Simulation summary

the SiBr* + H* -> HBr* + Si* step on the Mo(321) slab was studied in harmonic transition-state theory on optB88-vdW//rev-vdW-DF2 (remark: the same calculation in rev-vdW-DF2 missed its lab check on barriers; probably too high; only an estimate, as no saddle converged), where its log10 of the forward rate constant in s⁻¹ (200 °C, per site at unit coverages) equals -7.2, its log10 of the forward rate constant in s⁻¹ (300 °C, per site at unit coverages) equals -3.4, its log10 of the forward rate constant in s⁻¹ (400 °C, per site at unit coverages) equals -0.7 and its log10 of the backward rate constant in s⁻¹ (300 °C, per site at unit coverages) equals 1.8.
the reaction AlH2Br* → AlH2* + Br* on Al-terminated Al3Ti(110) was studied in harmonic transition-state theory on RPBE//rev-vdW-DF2, where its log10 of the forward rate constant in s⁻¹ (200 °C) equals 10.0, its log10 of the forward rate constant in s⁻¹ (300 °C) equals 10.5, its log10 of the forward rate constant in s⁻¹ (400 °C) equals 10.9, its log10 of the backward rate constant in s⁻¹ (300 °C, per site at unit coverages) equals 12.1 and its log10 of the reaction probability per collision from the gas (300 °C) equals 0.0.
Within harmonic transition-state theory on r²SCAN+rVV10//rev-vdW-DF2, CH2CCH(a) → CH2C(a) + CH(a), Al3Sc(111), Al/Sc termination (remark: the same calculation in rev-vdW-DF2 missed its lab check on barriers) is found to have a log10 of the forward rate constant in s⁻¹ (200 °C) of 3.4, a log10 of the forward rate constant in s⁻¹ (300 °C) of 5.2, a log10 of the forward rate constant in s⁻¹ (400 °C) of 6.4 and a log10 of the backward rate constant in s⁻¹ (300 °C, per site at unit coverages) of 5.8.
Within harmonic transition-state theory on r²SCAN+rVV10//rev-vdW-DF2, the loss of one H atom from adsorbed COOH to the Rh(111) surface, leaving CO2* and H* (remark: the same calculation in rev-vdW-DF2 missed its lab check on barriers; the slab's lower magnetic state isn't used) is found to have a log10 of the forward rate constant in s⁻¹ (200 °C) of 4.0, a log10 of the forward rate constant in s⁻¹ (300 °C) of 5.6, a log10 of the forward rate constant in s⁻¹ (400 °C) of 6.7 and a log10 of the backward rate constant in s⁻¹ (300 °C, per site at unit coverages) of 4.1.
Within harmonic transition-state theory on rev-vdW-DF2, the reaction CH3C(CH)CH3* → CH3C(C)CH3* + H* on Al-terminated γ-TiAl(110) (remark: this method missed its lab check on barriers) is found to have a log10 of the forward rate constant in s⁻¹ (200 °C) of 10.8, a log10 of the forward rate constant in s⁻¹ (300 °C) of 11.3, a log10 of the forward rate constant in s⁻¹ (400 °C) of 11.7 and a log10 of the backward rate constant in s⁻¹ (300 °C, per site at unit coverages) of 5.8.
Within harmonic transition-state theory on RPBE//rev-vdW-DF2, NH2NH* dissociation to NH2N* + H* over ε-TaN(10-11) with N termination is found to have a log10 of the forward rate constant in s⁻¹ (200 °C) of 6.1, a log10 of the forward rate constant in s⁻¹ (300 °C) of 7.3, a log10 of the forward rate constant in s⁻¹ (400 °C) of 8.2 and a log10 of the backward rate constant in s⁻¹ (300 °C, per site at unit coverages) of -1.5.
the loss of one H atom from adsorbed CH3NH to the W(110) surface, leaving CH2NH* and H* was studied in harmonic transition-state theory on optB88-vdW//rev-vdW-DF2 (remark: the same calculation in rev-vdW-DF2 missed its lab check on barriers), where its log10 of the forward rate constant in s⁻¹ (200 °C) equals 6.3, its log10 of the forward rate constant in s⁻¹ (300 °C) equals 7.4, its log10 of the forward rate constant in s⁻¹ (400 °C) equals 8.2 and its log10 of the backward rate constant in s⁻¹ (300 °C, per site at unit coverages) equals 1.8.
the reaction acac* → CH3C(CH)O* + CH3CO* on Ir(111) (acac: acetylacetonate) was studied in harmonic transition-state theory on optB88-vdW//rev-vdW-DF2 (remark: the same calculation in rev-vdW-DF2 missed its lab check on barriers), where its log10 of the forward rate constant in s⁻¹ (200 °C) equals 9.3, its log10 of the forward rate constant in s⁻¹ (300 °C) equals 10.0, its log10 of the forward rate constant in s⁻¹ (400 °C) equals 10.4 and its log10 of the backward rate constant in s⁻¹ (300 °C, per site at unit coverages) equals 2.3.
Within harmonic transition-state theory on rev-vdW-DF2, the reaction Si(CH3)(OC(CH3)(CHC(CH3)(O)))* → acac* + SiCH3* on Ni(111) (acac: acetylacetonate) (remark: this method missed its lab check on barriers; the saddle has no imaginary mode on a rigid slab) is found to have a log10 of the forward rate constant in s⁻¹ (200 °C) of 5.4, a log10 of the forward rate constant in s⁻¹ (300 °C) of 6.7, a log10 of the forward rate constant in s⁻¹ (400 °C) of 7.6 and a log10 of the backward rate constant in s⁻¹ (300 °C, per site at unit coverages) of 9.0.
Within harmonic transition-state theory on RPBE//rev-vdW-DF2, the reaction cyclo[CH2CH2CH2CHCH]* → cyclo[CH2CH2CHCHCH]* + H* on Si-terminated C49-TiSi2(021) (axes a < c < b) is found to have a log10 of the forward rate constant in s⁻¹ (200 °C) of 1.1, a log10 of the forward rate constant in s⁻¹ (300 °C) of 3.2, a log10 of the forward rate constant in s⁻¹ (400 °C) of 4.8, a log10 of the backward rate constant in s⁻¹ (300 °C, per site at unit coverages) of 6.7 and a log10 of the reaction probability per collision from the gas (300 °C) of -13.0.
Within harmonic transition-state theory on optB88-vdW//rev-vdW-DF2, surface decomposition of CO2* to CO* + O* on the Al termination of θ-CuAl2(001) (remark: the same calculation in rev-vdW-DF2 missed its lab check on barriers; the surface itself rearranges; the saddle is mainly another motion than the bond's breaking) is found to have a log10 of the forward rate constant in s⁻¹ (200 °C) of 8.5, a log10 of the forward rate constant in s⁻¹ (300 °C) of 9.3, a log10 of the forward rate constant in s⁻¹ (400 °C) of 9.8, a log10 of the backward rate constant in s⁻¹ (300 °C, per site at unit coverages) of 1.7 and a log10 of the reaction probability per collision from the gas (300 °C) of 0.0.
Within harmonic transition-state theory on optB88-vdW//rev-vdW-DF2, the reaction AlCpCl* → Al(Cp)* + Cl* on Al/Ir-terminated IrAl(110) (remark: the same calculation in rev-vdW-DF2 missed its lab check on barriers) is found to have a log10 of the forward rate constant in s⁻¹ (200 °C) of 4.2, a log10 of the forward rate constant in s⁻¹ (300 °C) of 6.0, a log10 of the forward rate constant in s⁻¹ (400 °C) of 7.3 and a log10 of the backward rate constant in s⁻¹ (300 °C, per site at unit coverages) of 9.7.